DFT results

trigonal Fe1 Ni4 Pd1 in #164 (1 + 1 superlattice) was studied in DFT (r2SCAN), where its net magnetic moment equals 1.00 μB per atom.
Within revM06, orthorhombic Ge1 S2 Sn1 in #26 (3 + 3 superlattice) is found to have a calculated band gap of 2.99 eV.
rhombohedral Mo3 Si2 W3 in #155 (1 + 1 superlattice) was studied in vdW-DF3-opt1, where its formation energy equals -0.19 eV per atom.
Within HSE06+BSE, rhombohedral Ge1 Hf1 O3 in #160 is found to have a refractive index at 589 nm with excitons of 2.313.
trigonal Al1 Sb1 Si1 in #156 was studied in hybrid DFT (HSE06), where its volume equals 26.1 Å³ per atom.
Within hybrid DFT (HSE06), PbSnTe2 in R3m is found to have a lattice constant a of 4.446 Å, a lattice constant c of 24.45 Å, a density of 6.917 g/cm³, a mean distance to the nearest neighbour of 3.064 Å and a mean distance from Te to its 6 nearest neighbours of 3.292 Å.
hexagonal Nb1 S1 in #187 was studied in hybrid DFT (HSE06), where its density of states within about 0.4 eV of the Fermi level equals 0.489 states/eV per atom.
monoclinic O2 Pb1 Sn1 in #6 (1 + 1 superlattice) was studied in rev-vdW-DF2, where its mean electron effective mass equals 0.30 electron masses.
orthorhombic Co2 Cu3 Pt1 in #38 was studied in DFT (LDA), where its net magnetic moment equals 0.58 μB per atom.
Within DFT-PBEsol, orthorhombic Au1 La2 Ni2 in #65 is found to have a formation energy of -0.52 eV per atom.
orthorhombic Ni2 Rh4 Ta1 W1 in #38 (1 + 1 superlattice) was studied in DFT (r2SCAN), where its mean distance from W to its 12 nearest neighbours equals 2.678 Å.
NbMoRu2Co2 in P-6m2 (1 + 1 superlattice) was studied in r2SCAN-L, where its calculated band gap equals 0.00 eV.
orthorhombic Ag3 Cu3 Ti2 in #25 (1 + 1 superlattice) was studied in EAM (force field), where its elastic Debye temperature equals 271.2 K.
hexagonal Al3 Cu4 Ga3 Sc2 in #191 (1 + 1 superlattice) was studied in PET-OMAD-S (machine-learned potential), where its elastic constant C44 equals 59.01 GPa, its Poisson's ratio (Hill average) equals 0.245, its longitudinal speed of sound in a polycrystal equals 5.639 km/s, its transverse speed of sound in a polycrystal equals 3.278 km/s and its elastic Debye temperature equals 435.9 K.
Within DFT-PBEsol, FeNi2W in P4/mmm is found to have a density of states within about 0.4 eV of the Fermi level of 0.762 states/eV per atom.
Within DFT (LDA), trigonal Co2 Cu2 Nb1 Ti1 in #164 is found to have a density of states within about 0.4 eV of the Fermi level of 0.976 states/eV per atom.
PbCu2O3 in Pmmn was studied in DFT (r2SCAN), where its formation energy equals -0.80 eV per atom.
tetragonal Al3 Co2 Mo1 in #123 was studied in MGGAC, where its density of states within about 0.4 eV of the Fermi level equals 0.568 states/eV per atom.
argutite (GeO2) was studied in DFT (r2SCAN), where its onset of strong absorption (10 per μm) equals 5.017 eV, its reflectance at 589 nm equals 11.24 %, its refractive index at 589 nm equals 2.009, its extinction coefficient at 589 nm equals 0.000, its refractive index at 193 nm equals 2.245 and its extinction coefficient at 193 nm equals 0.277. In the lab, it shows a refractive index of 2.016 (crystalline, 6-coordinated Ge, at 589 nm, mean over crystal directions if anisotropic).
orthorhombic Ga2 Pt2 Rh1 in #65 was studied in DFT-PBEsol, where its formation energy equals -0.53 eV per atom.
orthorhombic La1 Sc1 Si1 Zr1 in #38 (1 + 1 superlattice) was studied in hybrid DFT (HSE06), where its density of states within about 0.4 eV of the Fermi level equals 0.892 states/eV per atom.
rhombohedral Co1 Ni1 Si3 V1 in #160 was studied in rMS-RPBEl (remark: doubtful: it includes the strain energy of another functional's geometry), where its formation energy equals -0.40 eV per atom.
Within vdW-DF, tetragonal Al1 Ba1 Ga3 in #107 is found to have a density of states within about 0.4 eV of the Fermi level of 0.291 states/eV per atom.
Within DFT (r2SCAN), monoclinic As1 Mg1 Sb1 Sn1 in #9 is found to have a hole mass (harmonic mean over directions) of 0.142 m_e.
rhombohedral Cu1 Ga2 Hf4 Zn1 in #166 was studied in optB88-vdW, where its density of states within about 0.4 eV of the Fermi level equals 0.641 states/eV per atom.
tetragonal Al2 C1 Lu6 O1 in #123 (1 + 1 superlattice) was studied in DFT (r2SCAN), where its volume equals 20.2 Å³ per atom.
Within rVV10, tetragonal S1 Ta2 in #129 is found to have a density of states within about 0.4 eV of the Fermi level of 0.576 states/eV per atom.
Within hybrid DFT (HSE06), monoclinic S2 Se1 Sn1 Te1 Zr1 in #9 (1 + 1 superlattice) is found to have a calculated band gap of 0.00 eV.
CuHg2GaSe2S2 in Fmm2 (1 + 1 superlattice) was studied in DFT-PBEsol, where its formation energy equals -0.36 eV per atom.
Within WC, rhombohedral Li1 Na1 O6 Ta2 in #146 (1 + 1 superlattice) is found to have a hole mass (harmonic mean over directions) of 2.546 m_e.
orthorhombic Co1 Cr1 Fe1 Ru1 in #25 (2 + 2 superlattice) was studied in DFT (r2SCAN) (remark: doubtful), where its volume equals 12.6 Å³ per atom.
Within hybrid DFT (HSE06), InSn in P4/nmm (4 + 4 superlattice) is found to have a density of states within about 0.4 eV of the Fermi level of 0.441 states/eV per atom.